Simulation summary

crystal & system & theory & remark & lower bound on log10 of the ratio of uptake rates, Cu(111) to SiOCH, at 150 °C & upper limit of log10 of the uptake rate on Cu(111) over that on SiOCH at 150 °C \\
\hline
bare Cu(111) against SiOCH (modelled by methylated amorphous SiO2 with 2.8 Si-CH3 and 1.4 OH per nm²) & initial uptake of bis(ethylcyclopentadienyl)ruthenium after the inhibitor benzotriazole (100 Pa; a full layer wherever it stays), partial pressure of the precursor: 10 Pa & transition-state theory on optB88-vdW//r2SCAN+rVV10 (no better than guessing on published processes) & r2SCAN+rVV10 missed its lab check on sticking probabilities; first steps on ideal surfaces, not a film's selectivity; one patch of a glass that a learned potential made; the limits are for a further step that takes 1 s or no time; the slab may have a lower form; this approach missed its lab check on selectivity; uptake on Cu(111) is rough; uptake on SiOCH may be too high & -29.1 & -25.4 \\